[DFT-r2SCAN] monoclinic TiNb₅C₆ (space group C2/m, #12): interband part of Im ε(ω) at a photon energy of 3 eV = 9.8, interband part of Im ε(ω) at a photon energy of 5 eV = 12
[DFT-r2SCAN] AgAuZn2 (space group Fm-3m): interband part of Im ε(ω) at a photon energy of 3 eV = 11, interband part of Im ε(ω) at a photon energy of 5 eV = 3.3
[DFT-r2SCAN] Sm3GaC (space group Pm-3m): interband part of Im ε(ω) at a photon energy of 0.5 eV = 31, interband part of Im ε(ω) at a photon energy of 0.75 eV = 26, interband part of Im ε(ω) at a photon energy of 1 eV = 20, interband part of Im ε(ω) at a photon energy of 1.25 eV = 16, interband part of Im ε(ω) at a photon energy of 1.5 eV = 16, interband part of Im ε(ω) at a photon energy of 2 eV = 21
[DFT-r2SCAN] hexagonal Sc₆FeS₂ (space group P6̄2m, #189): interband part of Im ε(ω) at a photon energy of 0.5 eV = 55, interband part of Im ε(ω) at a photon energy of 0.75 eV = 38, interband part of Im ε(ω) at a photon energy of 1 eV = 27, interband part of Im ε(ω) at a photon energy of 1.25 eV = 28, interband part of Im ε(ω) at a photon energy of 1.5 eV = 23, interband part of Im ε(ω) at a photon energy of 2 eV = 16